DFT results

sodium aluminum antimonide NaAlSb4 (Pnma, no. 62), temperature: 300 by Boltzmann equation in PET-MAD, on a structure that the potential relaxed and DFT didn't => proportion of lattice thermal conductivity due to interband phonon tunnelling at room temperature (Boltzmann transport, machine-learned interatomic potential) 10.69 %, fractional four-phonon scattering rate Γ<sub>4</sub>/Γ<sub>tot</sub> of heat-carrying phonons at room temperature from the Boltzmann transport equation (BTE) using an ML interatomic potential 20.1 %, phonon mean free path at 50% cumulative lattice thermal conductivity at room temperature (BTE, machine-learning potential) 7.2 nm, κ<sub>lat</sub> (a axis, 300 K, MLIP-BTE) 0.47 W/m-K, κ<sub>lat</sub> along the b axis at room temperature from the phonon Boltzmann equation with a machine-learned potential 1.57 W/m-K, lattice thermal conductivity along the c axis at room temperature (BTE, MLIP) 0.48 W/m-K
Ti<sub>9</sub>Si<sub>7</sub> (#121) by PBEsol => net magnetization 0.00 μB/atom
Sn<sub>3</sub>W<sub>2</sub>O<sub>9</sub> (#198) by r2SCAN => E<sub>f</sub> -1.84 eV atom⁻¹
CuTiO<sub>3</sub> (#9) by r2SCAN+U => E<sub>f</sub> -2.23 eV atom⁻¹